Simulation summary

According to r2SCAN, Reuss's bound at 300 K, Na5Tb4Si4O16F (I-4) has a Reuss bulk modulus at 300 K by r2SCAN of 111.1 GPa.